DFT results

According to HSE06, PbTiAlSnO6 in Pm (remark: doubtful: it includes the strain energy of another functional's geometry) has an E_mix (ref. PbTi₂SnO₆ and PbAl₂SnO₆, both Amm2) of 84.99 meV per atom.